1. amorphous InGaZnO4 of low density (5.53 g/cm³), H atom (neighbours Ga at 1.69 Å (which has 4 O), Zn at 1.77 Å (3 O); nearest O at 2.62 and 2.69 Å) at an O vacancy holding one H (charge +1; as H on metal; the missing O was bonded to 1 In, 1 Ga and 2 Zn; nearest metals Ga at 1.9 Å, Zn at 2.0 Å, In at 2.3 Å, Zn at 2.6 Å and Ga at 3.5 Å): HSE06 on r2SCAN geometries (remark: such values missed their lab check, which had only other elements; a learned potential made the glass) NQCC C_Q for ²H 0.059 MHz, asymmetry parameter of the nuclear quadrupole interaction 0.55